Computed values

At the HSE06-D3(BJ)//r²SCAN+rVV10 level, HfCl4 adsorbed on a full inhibitor layer of acetylacetone (enol) (bound by Hacac + OH* → C5H7O2* + H2O; 3.3 per nm²), less one molecule per cell, on amorphous HfO2 surface bearing 6.7 OH groups per nm² (1.19 nm² cell) (remark: not checked against measurements; one patch of a glass that a learned potential made) shows an energy change on adsorption of the intact molecule (negative if bound) of -1.52 eV.